Y4InSnC2 [P-6m2, #187] was studied in r2SCAN+rVV10+SOC, where its electronic DOS in a window of about ±0.4 eV centered on the Fermi energy equals 0.454 states/eV per atom.
Within HSE12, Pd_Cu in AuCu2InSn4 [P-3m1, #164] (on 1 of 8 sublattice sites) is found to have an electronic DOS in a window of about ±0.4 eV centered on the Fermi energy of 0.352 states/eV per atom.
P_O (site 1 of 3) in La4Ni3O8 [Fmmm, #69] (on 1 of 16 sublattice sites) was studied in r²SCAN, where its electronic DOS in a window of about ±0.4 eV centered on the Fermi energy equals 0.194 states/eV per atom, its spin polarization near the Fermi level equals -28.56 % and its largest atomic spin magnetic moment equals 0.819 μ_B.
Within HSE06, neutral V_Au in Ca3Pd2Au [Cmmm, #65] (supercell of 24 atoms) is found to have an electronic DOS in a window of about ±0.4 eV centered on the Fermi energy of 0.306 states/eV per atom.
Within vdW-DF-cx, Ni3Si [Pm-3m, #221] is found to have an electronic DOS in a window of about ±0.4 eV centered on the Fermi energy of 0.628 states/eV per atom.
Within HSE06, Y4Se3O2 [C2/m, #12] is found to have an electronic DOS in a window of about ±0.4 eV centered on the Fermi energy of 0.263 states/eV per atom.
Within r2SCAN+SOC, As_Ge (5-fold site) in Ca2Ir4InGe3 [C222, #21] (on 1 of 9 sublattice sites) is found to have an electronic DOS in a window of about ±0.4 eV centered on the Fermi energy of 0.381 states/eV per atom.
Within LAK, a neutral Ag vacancy in AgCu4Sn [F-43m] (24-atom cell) is found to have an electronic DOS in a window of about ±0.4 eV centered on the Fermi energy of 0.392 states/eV per atom.
Within HSEsol, TiTe3 [P2_1/m, #11] is found to have an electronic DOS in a window of about ±0.4 eV centered on the Fermi energy of 0.257 states/eV per atom.
Within PBEsol, neutral V_Co in WRuCo2 [P4/mmm, #123] (supercell of 32 atoms) is found to have an electronic DOS in a window of about ±0.4 eV centered on the Fermi energy of 0.915 states/eV per atom.
Zr substituting for Cu in PtCu3 [Pm-3m] (1 in 24) was studied in PBEsol, where its electronic DOS in a window of about ±0.4 eV centered on the Fermi energy equals 0.341 states/eV per atom.
Within vdW-DF3-opt1, A15 Nb3Ir is found to have an electronic DOS in a window of about ±0.4 eV centered on the Fermi energy of 0.801 states/eV per atom.
W_Mo in A15 Mo3Ge [Pm-3n, #223] (with 16.7% tungsten) was studied in r2SCAN-L, where its electronic DOS in a window of about ±0.4 eV centered on the Fermi energy equals 0.502 states/eV per atom.
Within LDA, Ta7Ru6B8 [P6/m, #175] is found to have an electronic DOS in a window of about ±0.4 eV centered on the Fermi energy of 0.388 states/eV per atom.
Within r2SCAN-L, Ga_Al (next to 8 Al, 2 Sc and 2 Ti) in ScTiAl6 [P4/mmm, #123] (on 1 of 24 sublattice sites) is found to have an electronic DOS in a window of about ±0.4 eV centered on the Fermi energy of 0.415 states/eV per atom.
Hf_Lu in LuPt2Si2 [P4/nmm, #129] (on 1 of 8 sublattice sites) was studied in r2SCAN+SOC, where its electronic DOS in a window of about ±0.4 eV centered on the Fermi energy equals 0.419 states/eV per atom.
Within optB88-vdW, Hf_La in La2Cu2O5 [Pbam, #55] (on 1 of 8 sublattice sites) is found to have an electronic DOS in a window of about ±0.4 eV centered on the Fermi energy of 0.261 states/eV per atom.
Ba8Pt3S [R-3m, #166] was studied in optB88-vdW, where its electronic DOS in a window of about ±0.4 eV centered on the Fermi energy equals 0.687 states/eV per atom.
Within HSE06, Fe5GaP [P4/mmm, #123] is found to have an electronic DOS in a window of about ±0.4 eV centered on the Fermi energy of 0.351 states/eV per atom, a spin polarization near the Fermi level of -8.52 % and a largest atomic spin magnetic moment of 2.801 μ_B.
Within PBEsol, CaLa3Y4C16 [I4mm, #107] is found to have an electronic DOS in a window of about ±0.4 eV centered on the Fermi energy of 0.253 states/eV per atom and a ΔH_mix relative to LaYC4 (P4/nmm) and CaYC4 (P4/nmm) of 2.147 meV atom⁻¹.
Within LDA, AuAg2InSn [Fmm2, #42] is found to have an electronic DOS in a window of about ±0.4 eV centered on the Fermi energy of 0.370 states/eV per atom.
Within r2SCAN+rVV10, neutral Cu_Pd (site 1 of 5) in MnPd14Cu [P4/mmm, #123] (supercell of 32 atoms) is found to have an electronic DOS in a window of about ±0.4 eV centered on the Fermi energy of 1.097 states/eV per atom, a spin polarization near the Fermi level of -11.94 %, a net magnetic moment of the simulation cell (spin only) of 15 μ_B and a largest atomic spin magnetic moment of 4.241 μ_B.
Within r2SCAN+rVV10, Ru_Fe (next to 8 Fe) in Fe6Si [R-3m, #166] (on 1 of 24 sublattice sites) is found to have an electronic DOS in a window of about ±0.4 eV centered on the Fermi energy of 0.589 states/eV per atom, a spin polarization near the Fermi level of -35.15 %, a net magnetic moment of the simulation cell (spin only) of 58.4 μ_B and a largest atomic spin magnetic moment of 2.752 μ_B.
Within r2SCAN+rVV10, Zr7TaHg8 [C2/m] (far pair) is found to have an electronic DOS in a window of about ±0.4 eV centered on the Fermi energy of 0.843 states/eV per atom.